Simulation summary

reaction in which OH⁻, accompanied by N(CH$_3$)$_4$⁺, splits the Si–N bond of the silicon nitride model fragment Si(NHSiH$_3$)$_3$-NH$_2$ in an aqueous medium, 3 more waters included explicitly, 1 mol dm⁻³ etchant with its components already associated, proceeds associatively by r2SCAN-D4/SMD//B3LYP-D4 (remark: this method missed its lab check; ωB97M-V's Si-N barriers are far below those from measured etch rates) -> Gibbs energy barrier at 25 °C (largest rise from the reactants or any minimum reached first) 48.7 kJ/mol, log10 of the Eyring rate per bond in s⁻¹ (25 °C, 1 mol/L of preassociated etchant) 4.3
aqueous cleavage of the Si-O bond of SiF3-OSO2OH (a cluster model of SiO2 in sulfuric acid) by HF2⁻, with 3 extra explicit water molecules and 1 M etchant, via an associative route other than the lowest route identified by PBE0-D3(BJ)/SMD//B3LYP-D4 (remark: this method missed its lab check; rough, as a constrained structure stands in for a saddle) -> Gibbs energy barrier at 25 °C (largest rise from the reactants or any minimum reached first) 28.0 kJ/mol
cleavage of the Si–N bond of the silicon nitride cluster model Si(NHSiH$_3$)(NH$_2$)$_2$-NHSiH$_3$ by H$_3$PO$_4$ in aqueous solution, with 3 extra explicit water molecules and 1 M etchant, via an associative route by ωB97M-V/SMD//B3LYP-D4 (remark: this method missed its lab check; probably overstates the barrier, as another protonated group would leave first; ωB97M-V's Si-N barriers are far below those from measured etch rates) -> Gibbs energy barrier at 25 °C (largest rise from the reactants or any minimum reached first, even off the path) 54.1 kJ/mol, log10 of the Eyring rate per bond in s⁻¹ (25 °C, 1 mol/L of etchant) 3.3
aqueous cleavage of the Si-Si bond of Si(OSiH3)(SiH3)(OH)-SiH3 (a cluster model of silicon with oxygen) by F⁻, with 3 extra explicit water molecules and 1 M etchant, via an associative route by LC-ωPBE-D3(BJ)/SMD//B3LYP-D4 (remark: this method missed its lab check) -> Gibbs energy barrier at 25 °C (largest rise from the reactants or any minimum reached first) 64.8 kJ/mol, log10 of the Eyring rate per bond in s⁻¹ (25 °C, 1 mol/L of etchant) 1.4
Si-C bond breaking in the Si(OH)$_3$-CH$_2$SiH$_3$ model cluster for SiC or SiCO (etch species: HF$_2$⁻, solvent: water), with 2 extra explicit water molecules and 1 M etchant, via an associative route by DLPNO-CCSD(T)/CBS//B3LYP-D4 plus ωB97M-V/SMD solvation (remark: this method missed its lab check) -> Gibbs energy barrier at 25 °C (largest rise from the reactants or any minimum reached first) 146.2 kJ/mol, log10 of the Eyring rate per bond in s⁻¹ (25 °C, 1 mol/L of etchant) -12.8
rupture of the Si–O bond of SiF$_3$-OSi(OH)$_3$ (a molecular model of SiO$_2$) on water attack assisted by 1,2-diaminoethane in aqueous medium, with 3 extra explicit water molecules and 1 M etchant, via an associative route other than the lowest route identified by r2SCAN-D4/SMD//B3LYP-D4 (remark: this method missed its lab check) -> Gibbs energy barrier at 25 °C (largest rise from the reactants or any minimum reached first) 42.5 kJ/mol
cleavage of the Si–N bond of the silicon nitride cluster model Si(NH$_2$)$_3$-NH$_2$ by H$_3$PO$_4$ in aqueous solution, 3 extra explicit H2O, [etchant] = 1 M, second alternative to the lowest path found, associative by ωB97M-V/SMD//B3LYP-D4 (remark: this method missed its lab check; ωB97M-V's Si-N barriers are far below those from measured etch rates) -> Gibbs energy barrier at 25 °C (largest rise from the reactants or any minimum reached first) 43.2 kJ/mol
Si–C bond cleavage in the SiC or SiCO cluster model Si(OH)$_3$-CH$_2$SiH$_3$ by HF in aqueous solution, 3 added explicit waters, c(etchant) = 1 mol/L, direct no-adduct path instead of the lowest path located by DLPNO-CCSD(T)/CBS//B3LYP-D4 plus ωB97M-V/SMD solvation (remark: this method missed its lab check) -> Gibbs energy barrier at 25 °C (largest rise from the reactants or any minimum reached first) 179.1 kJ/mol
aqueous cleavage of the P-O bond of [PH(O)(OH)-OPH(O)2]⁻ by water, direct reaction in pure water with 3 more waters included explicitly, no intermediate adduct by LC-ωPBE-D3(BJ)/SMD//B3LYP-D4 (remark: this method missed its lab check) -> Gibbs energy barrier at 25 °C (largest rise from the reactants or any minimum reached first) 101.2 kJ/mol, log10 of the Eyring rate per bond in s⁻¹ (25 °C, in pure water) -4.9
HF attack on cluster-modeled low-k organosilicate (Si(CH$_3$)$_2$F-OSiH$_3$) in water with Si-O bond rupture, with 3 extra explicit water molecules and 1 M etchant, via an associative route by r2SCAN-D4/SMD//B3LYP-D4 (remark: this method missed its lab check) -> Gibbs energy barrier at 25 °C (largest rise from the reactants or any minimum reached first) 64.7 kJ/mol, log10 of the Eyring rate per bond in s⁻¹ (25 °C, 1 mol/L of etchant) 1.5
SiO$_2$ etching by aqueous HF$_2$⁻ plus NH$_4$⁺ (cluster Si(OSiH$_3$)$_3$-OH, Si-O bond broken), 3 more waters included explicitly, 1 mol dm⁻³ etchant with its components already associated, proceeds associatively by ωB97M-V/C-PCM//B3LYP-D4 (remark: this method missed its lab check) -> Gibbs energy barrier at 25 °C (largest rise from the reactants or any minimum reached first) 59.2 kJ/mol, log10 of the Eyring rate per bond in s⁻¹ (25 °C, 1 mol/L of preassociated etchant) 2.4
acidic Si–O hydrolysis (cluster: SiF$_3$-OSi(OH)$_2$F, model for: SiO$_2$, etchant: aq. H$_3$O⁺), with 3 extra explicit water molecules and 1 M etchant, via an associative route by LC-ωPBE-D3(BJ)/SMD//B3LYP-D4 (remark: this method missed its lab check; probably too high, as the hydronium must stay beside the bond) -> Gibbs energy barrier at 25 °C (largest rise from the reactants or any minimum reached first) 72.4 kJ/mol, log10 of the Eyring rate per bond in s⁻¹ (25 °C, 1 mol/L of etchant) 0.1
HF-induced Si–O bond rupture in aqueous solution for the borosilicate glass model Si(OH)$_3$-OB(OH)$_2$, with 3 extra explicit water molecules and 1 M etchant, via an associative route other than the lowest route identified by PBE0-D3(BJ)/SMD//B3LYP-D4 (remark: this method missed its lab check) -> Gibbs energy barrier at 25 °C (largest rise from the reactants or any minimum reached first) 64.9 kJ/mol
H$_3$PO$_4$-assisted hydrolysis of the Si–O bond in the SiO$_2$ cluster model SiF$_3$-OSi(OH)$_2$F in aqueous solution, with 3 extra explicit water molecules and 1 M etchant, via an associative route other than the lowest route identified by r2SCAN-D4/SMD//B3LYP-D4 (remark: this method missed its lab check; rough, as a constrained structure stands in for a saddle) -> Gibbs energy barrier at 25 °C (largest rise from the reactants or any minimum reached first) 35.9 kJ/mol
aqueous cleavage of the Si-O bond of SiF-O at a corner of the cage Si4O6, whose other corners bear H (a cluster model of SiO2) by OH⁻, with 3 extra explicit water molecules and 1 M etchant, via an associative route by ωB97M-V/SMD//B3LYP-D4 (remark: this method missed its lab check) -> Gibbs energy barrier at 25 °C (largest rise from the reactants or any minimum reached first) 38.7 kJ/mol, log10 of the Eyring rate per bond in s⁻¹ (25 °C, 1 mol/L of etchant) 6.0, log10 of the second-order Eyring rate constant per bond in L mol⁻¹ s⁻¹ (25 °C, dilute limit) 6.0
Si–N bond-breaking step in wet etching of silicon nitride by aqueous F⁻ (SiH-NH at one corner of a Si$_4$(NH)$_6$ cage cluster, H at the others), with 3 extra explicit water molecules and 1 M etchant, via an associative route by r2SCAN-D4/SMD//B3LYP-D4 (remark: this method missed its lab check; ωB97M-V's Si-N barriers are far below those from measured etch rates) -> Gibbs energy barrier at 25 °C (largest rise from the reactants or any minimum reached first) 48.4 kJ/mol, log10 of the Eyring rate per bond in s⁻¹ (25 °C, 1 mol/L of etchant) 4.3